Calculated properties

## In-Zn-O in the amorphous phase (In:Zn at. ratio 1:5), Zn atom (bonded to 4 O; 3.81 Å from the defect) at an O vacancy holding two H (charge +2; as one H on metal and a hydroxyl; the missing O was bonded to 2 In and 2 Zn; nearest metals Zn at 1.8 Å, In at 2.4 Å, In at 2.4 Å, Zn at 2.8 Å and Zn at 3.6 Å)
HSE06 on r2SCAN geometries results
remark: such values missed their lab check; a learned potential made the glass
⁶⁷Zn quadrupolar coupling constant C_Q: 17.3 MHz

## Ga-Zn-O in the amorphous phase (Ga:Zn at. ratio 1:5), Zn atom (bonded to 4 O at 1.93 to 1.99 Å) (the lower in coupling of 2 such), pristine, quenched model 4
r2SCAN with semicore states results
remark: such values missed their lab check; a learned potential made the glass
⁶⁷Zn quadrupolar coupling constant C_Q: 14.4 MHz